DFT-HSE06 run on Si_Mo in free-standing monolayer 2H-MoSe2 (remark: a lower bound, as the guest's own compounds aren't counted; not checked against measurements) finished: neutral dopant formation energy in Mo-rich conditions with diamond-structure Si as the dopant reference = 3.96 eV, neutral dopant formation energy in Se-rich conditions with diamond-structure Si as the dopant reference = 1.66 eV
DFT-PBEsol run on wurtzite AlN with Sr on 8.33% of the cation sites and Hf on 8.33% of the cation sites, stress-free, one quasi-random Al40Sr4Hf4N48 cell, single domain (remark: not checked against measurements) finished: C11 = 296 GPa, C12 = 130 GPa, C13 = 111 GPa, C33 = 272 GPa, C44 = 88 GPa
HSE06 on r2SCAN geometries run on amorphous multicomponent oxide with In, Ga and Zn cations in a mole ratio of 5:1:3, O atom (bonded to 2 In and 2 Zn; 3.51 Å from the defect) at interstitial H (charge -1; as a hydroxyl; nearest metals Zn at 2.4 Å, Zn at 2.4 Å, In at 2.7 Å, In at 2.7 Å and Ga at 2.7 Å) (remark: such values missed their lab check; a learned potential made the glass; it may ionize in a larger cell; metals trap two of the electrons, and in HSE06 such forms are almost never as stable as charge +1) finished: oxygen-17 quadrupolar coupling C_Q = -3.24 MHz
r2SCAN+rVV10 run on OH-terminated amorphous SiO2 (4.1 OH nm⁻²), reaction Mo(CO)6 → Mo(CO)5* + CO at a full inhibitor layer of methanesulfonic acid (bound by MeSO3H + OH* → CH3SO3* + H2O; 3.4 per nm²), surface cell area 1.45 nm² (remark: not checked against measurements; one patch of a glass that a learned potential made; the slab has a lower form) finished: TS energy relative to separated reactants = 1.40 eV, activation barrier relative to the adsorbed state = 2.02 eV, shift of the transition-state energy by the inhibitor, inhibited less uninhibited surface, each at its best site = 1.03 eV, energy of the adsorbed products relative to the separated reactants = 1.16 eV, reaction energy from the separated reactants to the separated products = 1.33 eV
optB88-vdW//rev-vdW-DF2 run on titanium disilicide (Fddd, no. 70), (011) slab, outer planes as cut: Si2/Si2/Ti2/Si2 at depths of 0.0/1.0/2.0/3.0 Å, axes: 4.8 × 8.3 × 8.5 Å (remark: not checked against measurements) finished: work function Φ = 5.00 eV [observed: TiSi2 (Fddd): work function 3.95 eV]
HSE06-D3(BJ)//r2SCAN+rVV10 run on bare GaN(10-10) surface, reaction Ga(CH3)3(g) → Ga(CH3)2* + CH3* (dissociative adsorption; Ga(CH3)2 goes to the N atom and CH3 to the Ga atom) at two bonded surface atoms (bare Ga and bare N), 1.32 nm² supercell (remark: not checked against measurements) finished: E_ads before reaction (negative = bound) = -1.79 eV, ΔE_rxn from the separated reactants to the product = -2.71 eV
rev-vdW-DF2 run on SiH4* → SiH3* + H* on O-precovered, Si-terminated tetragonal MoSi2(112) (7.3 O/nm²), supercell area of 1.24 nm² (remark: this method missed its lab check on clean surfaces' barriers; the surface itself rearranges; the layer rearranges into a lower form than its reference; the layer has a lower arrangement that the search missed; counts from the reactant's rearranged layer; may include a further rebuilding of the surface) finished: reaction barrier measured from the adsorbed reactant = 0.70 eV, reverse activation barrier from the separately adsorbed products = 1.88 eV
harmonic transition-state theory on optB88-vdW//rev-vdW-DF2 run on splitting of surface-bound CoCl into adsorbed cobalt and chlorine atoms on Co(0001) (remark: the same calculation in rev-vdW-DF2 missed its lab check on barriers; the saddle has no imaginary mode on a rigid slab) finished: log10 of the forward rate constant in s⁻¹ at 200 °C = 10.1, log10 of the forward rate constant in s⁻¹ at 300 °C = 10.4, log10 of the forward rate constant in s⁻¹ at 400 °C = 10.6, log10 of the reverse reaction rate per site in s⁻¹ at unit coverages and 300 °C = 10.2
ωB97M-V//ωB97X-D3(BJ) run on gas-phase dissociative ionization e⁻ + Co(CO)(NO)(CNMe) → Co(NO)(CNMe)⁺ + CO + 2 e⁻, CNMe: methyl isocyanide (remark: not checked against measurements; far from the other functionals; spin-contaminated; a ground state's spin is unsure) finished: 0 K thermochemical threshold energy = 7.30 eV
r2SCAN+rVV10 run on (111)-oriented bixbyite Y2O3 with 0.5 oxygen atoms per nm² of its clean surface exchanged for chlorine at 2 Cl per O, reaction O(surface) + Cl2(g) → 2 Cl(surface) + 1/2 O2(g), 1.94 nm² supercell (remark: not checked against measurements) finished: coverage-averaged reaction energy, 0 → this coverage = -3.38 eV
DFT-r2SCAN run on Cr-doped layered hexagonal AlN (25% of cation sites, layers held flat), unstressed, disorder represented by a single Al36Cr12N48 quasirandom cell (remark: not checked against measurements; an electronic state is unsure) finished: a-axis length = 3.344 Å, c-axis length = 4.126 Å
DFT-r2SCAN run on Zr at the Mo(001)/TiN(001) coincidence interface, ground-state solute site, one solute per 0.79 nm² of interface, lattice-matched at 8:9 surface cells with a 45° twist, TiN strained by -0.7% and -0.7% (remark: an idealized interface, with no sites tried inside the TiN) finished: solute-to-nearest-N distance for the Zr solute = 2.35 Å, solute-to-nearest-Mo distance for the Zr solute = 2.88 Å, solute-to-nearest-Ti distance for the Zr solute = 3.17 Å, Bader charge on the Zr solute atom = 1.46 e, on-site moment of the Zr solute by Hirshfeld population analysis = 0.00 μB, atomic volume of the Zr solute (Voronoi) = 18.5 Å³